{"compound": "ZrBrClI2", "space_group": "C2", "method": "HSE06+D3", "mean distance from Br to its nearest neighbour [Å]": 2.474, "mean distance from Cl to its nearest neighbour [Å]": 2.323}